With Boltzmann equation in r2SCAN+U, we obtain for orthorhombic U₂Ra₂O₇ (Cmcm) a coherence fraction κC/κL at 600 K (r2SCAN+U, BTE) of 25.00 % and an average phonon linewidth-to-frequency ratio at 600 K from the Boltzmann transport equation with r2SCAN+U of 5.90 %.